Relaxed structures from a DFT study of N2H4 adsorbed on Ir(211) precovered with 1.6 (Cp) per nm²

They can include metastable forms and reference structures, such as a clean host or a free molecule. Learned potentials proposed many of the starting structures, and made any amorphous part.

A slab (C15H19Ir120N2), relaxed in rev-vdW-DF2 with the first 60 atoms held:
156
Lattice="13.643 0 0 -2.7286 13.3674 0 0 0 25" pbc="T T F"
Ir 6.822 0 6
Ir -0.273 1.337 6
Ir 6.276 2.674 6
Ir -0.819 4.01 6
Ir 5.73 5.347 6
Ir -1.364 6.684 6
Ir 5.184 8.02 6
Ir -1.91 9.357 6
Ir 4.639 10.694 6
Ir -2.456 12.031 6
Ir 2.183 0.446 6.788
Ir 8.732 1.782 6.788
Ir 1.637 3.119 6.788
Ir 8.186 4.456 6.788
Ir 1.091 5.792 6.788
Ir 7.64 7.129 6.788
Ir 0.546 8.466 6.788
Ir 7.094 9.803 6.788
Ir 0 11.139 6.788
Ir 6.549 12.476 6.788
Ir 11.187 0.891 7.575
Ir 4.093 2.228 7.575
Ir 10.642 3.565 7.575
Ir 3.547 4.901 7.575
Ir 10.096 6.238 7.575
Ir 3.002 7.575 7.575
Ir 9.55 8.912 7.575
Ir 2.456 10.248 7.575
Ir 9.004 11.585 7.575
Ir 1.91 12.922 7.575
Ir 0 0 8.363
Ir 6.549 1.337 8.363
Ir -0.546 2.674 8.363
Ir 6.003 4.01 8.363
Ir -1.091 5.347 8.363
Ir 5.457 6.684 8.363
Ir -1.637 8.02 8.363
Ir 4.912 9.357 8.363
Ir -2.183 10.694 8.363
Ir 4.366 12.031 8.363
Ir 9.004 0.446 9.151
Ir 1.91 1.782 9.151
Ir 8.459 3.119 9.151
Ir 1.364 4.456 9.151
Ir 7.913 5.792 9.151
Ir 0.819 7.129 9.151
Ir 7.367 8.466 9.151
Ir 0.273 9.803 9.151
Ir 6.822 11.139 9.151
Ir -0.273 12.476 9.151
Ir 4.366 0.891 9.938
Ir 10.914 2.228 9.938
Ir 3.82 3.565 9.938
Ir 10.369 4.901 9.938
Ir 3.274 6.238 9.938
Ir 9.823 7.575 9.938
Ir 2.729 8.912 9.938
Ir 9.277 10.248 9.938
Ir 2.183 11.585 9.938
Ir 8.732 12.922 9.938
Ir 6.798 0.001 10.718
Ir 13.343 1.336 10.732
Ir 6.254 2.666 10.726
Ir 12.805 4.003 10.721
Ir 5.704 5.342 10.726
Ir 12.255 6.671 10.724
Ir 5.157 8.007 10.713
Ir 11.701 9.358 10.717
Ir 4.615 10.696 10.714
Ir 11.159 12.026 10.719
Ir 2.155 0.448 11.451
Ir 8.708 1.77 11.483
Ir 1.614 3.126 11.48
Ir 8.171 4.444 11.456
Ir 1.071 5.775 11.482
Ir 7.622 7.12 11.451
Ir 0.514 8.455 11.459
Ir 7.063 9.8 11.46
Ir -0.034 11.132 11.451
Ir 6.517 12.484 11.485
Ir 11.185 0.898 12.285
Ir 4.102 2.248 12.283
Ir 10.649 3.567 12.322
Ir 3.546 4.903 12.285
Ir 10.104 6.235 12.279
Ir 3.009 7.57 12.298
Ir 9.552 8.882 12.291
Ir 2.462 10.242 12.253
Ir 9.005 11.604 12.277
Ir 1.911 12.91 12.275
Ir 6.542 1.341 13.139
Ir -0.541 2.672 13.136
Ir 6.007 4.021 13.136
Ir -1.085 5.341 13.105
Ir 5.463 6.686 13.139
Ir -1.63 8.031 13.099
Ir 4.906 9.346 13.088
Ir 4.356 12.032 13.121
Ir -2.728 13.363 13.129
Ir 11.456 10.695 13.156
Ir 1.887 1.74 13.759
Ir 8.417 3.141 13.766
Ir 7.861 5.796 13.754
Ir 0.796 7.168 13.762
Ir 7.342 8.461 13.777
Ir 0.236 9.809 13.778
Ir 6.785 11.098 13.768
Ir -0.308 12.463 13.772
Ir 8.945 0.425 13.908
Ir 1.311 4.44 13.911
Ir 4.265 0.844 14.5
Ir 2.659 8.906 14.54
Ir 9.171 10.232 14.489
Ir 2.107 11.625 14.536
Ir 10.821 2.223 14.559
Ir 3.753 3.502 14.558
Ir 10.31 4.929 14.567
Ir 3.187 6.246 14.563
Ir 9.774 7.616 14.638
Ir 8.657 12.861 14.56
H 4.58 10.087 15.74
C 9.147 0.451 16.088
C 1.518 4.465 16.093
H -1.307 7.622 16.174
N 3.674 9.854 16.202
C 11.368 7.135 16.281
C 9.75 1.794 16.372
C 2.617 3.484 16.383
C 11.19 5.667 16.369
C 2.138 5.801 16.386
N 2.979 11.125 16.444
C 7.531 12.852 16.386
H 8.15 0.25 16.508
H 0.522 4.253 16.503
C 9.773 5.44 16.594
C 9.139 6.787 16.642
C 11.476 0.213 16.654
C 11.158 1.652 16.653
H 2.402 2.474 16.733
H 9.13 2.624 16.71
C 3.844 4.191 16.651
H 11.997 5.016 16.712
C 3.546 5.634 16.651
H 1.54 6.642 16.742
C 10.168 7.792 16.724
H 7.337 11.842 16.748
H 3.622 11.835 16.826
H 8.099 6.948 16.922
H 10.084 8.806 17.112
H 3.854 9.345 17.079
H 2.22 10.948 17.11
H 11.772 2.386 17.178
H 4.713 3.769 17.157
H 9.356 4.607 17.162
H 4.18 6.355 17.17
H 9.626 13.172 17.154

A slab (C15H19Ir120N2), relaxed in rev-vdW-DF2 with the first 60 atoms held:
156
Lattice="13.643 0 0 -2.7286 13.3674 0 0 0 25" pbc="T T F"
Ir 6.822 0 6
Ir -0.273 1.337 6
Ir 6.276 2.674 6
Ir -0.819 4.01 6
Ir 5.73 5.347 6
Ir -1.364 6.684 6
Ir 5.184 8.02 6
Ir -1.91 9.357 6
Ir 4.639 10.694 6
Ir -2.456 12.031 6
Ir 2.183 0.446 6.788
Ir 8.732 1.782 6.788
Ir 1.637 3.119 6.788
Ir 8.186 4.456 6.788
Ir 1.091 5.792 6.788
Ir 7.64 7.129 6.788
Ir 0.546 8.466 6.788
Ir 7.094 9.803 6.788
Ir 0 11.139 6.788
Ir 6.549 12.476 6.788
Ir 11.187 0.891 7.575
Ir 4.093 2.228 7.575
Ir 10.642 3.565 7.575
Ir 3.547 4.901 7.575
Ir 10.096 6.238 7.575
Ir 3.002 7.575 7.575
Ir 9.55 8.912 7.575
Ir 2.456 10.248 7.575
Ir 9.004 11.585 7.575
Ir 1.91 12.922 7.575
Ir 0 0 8.363
Ir 6.549 1.337 8.363
Ir -0.546 2.674 8.363
Ir 6.003 4.01 8.363
Ir -1.091 5.347 8.363
Ir 5.457 6.684 8.363
Ir -1.637 8.02 8.363
Ir 4.912 9.357 8.363
Ir -2.183 10.694 8.363
Ir 4.366 12.031 8.363
Ir 9.004 0.446 9.151
Ir 1.91 1.782 9.151
Ir 8.459 3.119 9.151
Ir 1.364 4.456 9.151
Ir 7.913 5.792 9.151
Ir 0.819 7.129 9.151
Ir 7.367 8.466 9.151
Ir 0.273 9.803 9.151
Ir 6.822 11.139 9.151
Ir -0.273 12.476 9.151
Ir 4.366 0.891 9.938
Ir 10.914 2.228 9.938
Ir 3.82 3.565 9.938
Ir 10.369 4.901 9.938
Ir 3.274 6.238 9.938
Ir 9.823 7.575 9.938
Ir 2.729 8.912 9.938
Ir 9.277 10.248 9.938
Ir 2.183 11.585 9.938
Ir 8.732 12.922 9.938
Ir 6.799 0 10.723
Ir 13.348 1.332 10.732
Ir 6.25 2.663 10.73
Ir 12.8 4.001 10.724
Ir 5.705 5.342 10.718
Ir 12.249 6.674 10.716
Ir 5.159 8.008 10.71
Ir 11.705 9.355 10.715
Ir 4.617 10.697 10.716
Ir 11.16 12.035 10.725
Ir 2.16 0.453 11.48
Ir 8.713 1.765 11.478
Ir 1.618 3.101 11.48
Ir 8.165 4.445 11.452
Ir 1.058 5.776 11.456
Ir 7.612 7.125 11.453
Ir 0.512 8.463 11.455
Ir 7.068 9.806 11.465
Ir -0.028 11.144 11.456
Ir 6.523 12.481 11.488
Ir 11.191 0.879 12.288
Ir 4.097 2.224 12.291
Ir 10.653 3.55 12.282
Ir 3.558 4.882 12.276
Ir 10.089 6.266 12.291
Ir 2.999 7.583 12.26
Ir 9.549 8.916 12.272
Ir 2.462 10.256 12.252
Ir 9.011 11.585 12.323
Ir 1.916 12.925 12.315
Ir 0.005 0.002 13.138
Ir 6.554 1.34 13.134
Ir -0.542 2.671 13.128
Ir 6 4.007 13.122
Ir 12.543 5.35 13.137
Ir 5.455 6.668 13.148
Ir -1.626 8.019 13.098
Ir 4.912 9.344 13.095
Ir -2.176 10.693 13.112
Ir 4.363 12.035 13.12
Ir 8.416 3.145 13.759
Ir 1.32 4.491 13.761
Ir 7.886 5.785 13.772
Ir 0.801 7.139 13.774
Ir 7.315 8.441 13.756
Ir 0.248 9.791 13.775
Ir 6.791 11.1 13.779
Ir -0.297 12.434 13.764
Ir 8.943 0.44 13.916
Ir 1.852 1.774 13.908
Ir 10.268 4.878 14.49
Ir 3.171 6.242 14.494
Ir 2.676 8.848 14.542
Ir 2.12 11.562 14.537
Ir 4.286 0.85 14.569
Ir 10.825 2.256 14.56
Ir 3.725 3.597 14.558
Ir 9.789 7.52 14.637
Ir 9.238 10.197 14.563
Ir 8.646 12.889 14.566
H 4.616 10.014 15.737
C 9.145 0.509 16.095
C 2.043 1.829 16.089
H -1.476 8.49 16.159
N 3.706 9.789 16.197
C 11.086 8.57 16.266
C 3.142 0.851 16.387
C 9.78 1.838 16.388
C 2.66 3.167 16.378
C 10.362 9.86 16.352
N 3.02 11.066 16.436
C 7.506 12.884 16.382
H 8.145 0.326 16.516
H 1.041 1.623 16.488
C 8.896 8.043 16.646
C 8.967 9.531 16.594
C 11.47 0.21 16.654
C 4.366 1.565 16.658
C 11.186 1.658 16.656
H 9.193 2.686 16.741
C 4.066 3.008 16.654
H 2.06 4.01 16.723
C 10.23 7.508 16.722
H 10.867 10.774 16.672
H 7.276 11.878 16.733
H 0.192 13.211 16.743
H 3.678 11.773 16.794
H 7.999 7.494 16.93
H 10.54 6.54 17.113
H 3.873 9.271 17.071
H 2.281 10.895 17.127
H 5.231 1.158 17.186
H 11.824 2.383 17.162
H 4.693 3.74 17.163
H 8.279 10.145 17.177
H 9.599 13.149 17.177

A slab (C15H19Ir120N2), relaxed in rev-vdW-DF2 with the first 60 atoms held:
156
Lattice="13.643 0 0 -2.7286 13.3674 0 0 0 25" pbc="T T F"
Ir 6.822 0 6
Ir -0.273 1.337 6
Ir 6.276 2.674 6
Ir -0.819 4.01 6
Ir 5.73 5.347 6
Ir -1.364 6.684 6
Ir 5.184 8.02 6
Ir -1.91 9.357 6
Ir 4.639 10.694 6
Ir -2.456 12.031 6
Ir 2.183 0.446 6.788
Ir 8.732 1.782 6.788
Ir 1.637 3.119 6.788
Ir 8.186 4.456 6.788
Ir 1.091 5.792 6.788
Ir 7.64 7.129 6.788
Ir 0.546 8.466 6.788
Ir 7.094 9.803 6.788
Ir 0 11.139 6.788
Ir 6.549 12.476 6.788
Ir 11.187 0.891 7.575
Ir 4.093 2.228 7.575
Ir 10.642 3.565 7.575
Ir 3.547 4.901 7.575
Ir 10.096 6.238 7.575
Ir 3.002 7.575 7.575
Ir 9.55 8.912 7.575
Ir 2.456 10.248 7.575
Ir 9.004 11.585 7.575
Ir 1.91 12.922 7.575
Ir 0 0 8.363
Ir 6.549 1.337 8.363
Ir -0.546 2.674 8.363
Ir 6.003 4.01 8.363
Ir -1.091 5.347 8.363
Ir 5.457 6.684 8.363
Ir -1.637 8.02 8.363
Ir 4.912 9.357 8.363
Ir -2.183 10.694 8.363
Ir 4.366 12.031 8.363
Ir 9.004 0.446 9.151
Ir 1.91 1.782 9.151
Ir 8.459 3.119 9.151
Ir 1.364 4.456 9.151
Ir 7.913 5.792 9.151
Ir 0.819 7.129 9.151
Ir 7.367 8.466 9.151
Ir 0.273 9.803 9.151
Ir 6.822 11.139 9.151
Ir -0.273 12.476 9.151
Ir 4.366 0.891 9.938
Ir 10.914 2.228 9.938
Ir 3.82 3.565 9.938
Ir 10.369 4.901 9.938
Ir 3.274 6.238 9.938
Ir 9.823 7.575 9.938
Ir 2.729 8.912 9.938
Ir 9.277 10.248 9.938
Ir 2.183 11.585 9.938
Ir 8.732 12.922 9.938
Ir 6.799 0 10.724
Ir 13.348 1.332 10.732
Ir 6.25 2.663 10.73
Ir 12.799 4.001 10.724
Ir 5.705 5.342 10.718
Ir 12.249 6.674 10.716
Ir 5.159 8.009 10.711
Ir 11.705 9.355 10.715
Ir 4.617 10.697 10.717
Ir 11.16 12.035 10.725
Ir 2.16 0.453 11.479
Ir 8.713 1.766 11.478
Ir 1.618 3.101 11.48
Ir 8.165 4.445 11.452
Ir 1.058 5.776 11.456
Ir 7.612 7.125 11.453
Ir 0.512 8.463 11.455
Ir 7.069 9.806 11.464
Ir -0.028 11.144 11.457
Ir 6.524 12.481 11.487
Ir 11.191 0.88 12.288
Ir 4.097 2.223 12.291
Ir 10.653 3.55 12.282
Ir 3.558 4.882 12.275
Ir 10.088 6.266 12.291
Ir 2.999 7.584 12.261
Ir 9.549 8.916 12.272
Ir 2.462 10.256 12.253
Ir 9.011 11.584 12.323
Ir 1.916 12.924 12.316
Ir 0.005 0.003 13.139
Ir 6.554 1.34 13.134
Ir -0.542 2.671 13.128
Ir 5.999 4.007 13.122
Ir 12.543 5.35 13.138
Ir 5.455 6.668 13.148
Ir -1.626 8.019 13.098
Ir 4.912 9.345 13.1
Ir -2.177 10.693 13.112
Ir 4.364 12.035 13.123
Ir 8.416 3.145 13.758
Ir 1.32 4.49 13.761
Ir 7.886 5.785 13.771
Ir 0.799 7.138 13.773
Ir 7.315 8.441 13.756
Ir 0.247 9.79 13.776
Ir 6.791 11.1 13.778
Ir -0.299 12.435 13.764
Ir 8.944 0.44 13.914
Ir 1.852 1.775 13.908
Ir 10.268 4.878 14.49
Ir 3.171 6.241 14.494
Ir 2.678 8.846 14.54
Ir 2.12 11.564 14.534
Ir 4.286 0.85 14.568
Ir 10.824 2.256 14.561
Ir 3.726 3.597 14.558
Ir 9.789 7.52 14.637
Ir 9.238 10.197 14.563
Ir 8.646 12.89 14.566
H 4.57 10.043 15.778
C 9.142 0.508 16.093
C 2.044 1.829 16.089
H -1.474 8.492 16.155
N 3.662 9.787 16.222
C 11.089 8.571 16.264
C 3.143 0.851 16.387
C 9.778 1.837 16.388
C 2.66 3.167 16.378
C 10.364 9.861 16.351
C 7.503 12.883 16.381
H 8.142 0.323 16.51
H 1.042 1.622 16.488
N 2.937 11.04 16.466
C 8.899 8.043 16.647
C 8.969 9.531 16.595
C 11.467 0.209 16.655
C 4.367 1.565 16.657
C 11.183 1.656 16.656
H 9.19 2.685 16.741
C 4.066 3.008 16.654
H 2.06 4.01 16.723
C 10.234 7.508 16.721
H 10.868 10.775 16.671
H 7.273 11.876 16.73
H 0.194 13.211 16.743
H 8.003 7.494 16.933
H 3.556 11.748 16.889
H 10.545 6.541 17.111
H 3.83 9.26 17.09
H 2.164 10.826 17.107
H 5.233 1.159 17.185
H 11.82 2.382 17.163
H 4.694 3.741 17.163
H 8.281 10.145 17.178
H 9.595 13.147 17.178
